Formula	Space group	Case	Functional	Remark	Result
LaMg2NbN4	Pmn21	Eu on La's site	r2SCAN with HSE06 band edges	-	acceptor ionization energy (0/−) 2.07 eV; trap depth E_c − E_t (0/−) 1.44 eV
C	Fd-3m	O on C's site next to S on C's site	DFT-HSE06	O_C–S_C(-1) has rearranged away from the named sites	total magnetic moment in charge state -1 1 μ_B
epsilon-Cu₃Sn	Pmmn, No. 59	isolated Al impurity	DFT-r2SCAN	it replaces Sn; with a chemical potential of 0.0 eV for the replaced atom	solution energy E_sol (elemental solute reference) -0.72 eV
BaNiO2	Cmcm	interstitial O	r2SCAN with HSE06 band edges	-	PL band width W(300 K) for hole capture by the -2 state 0.41 eV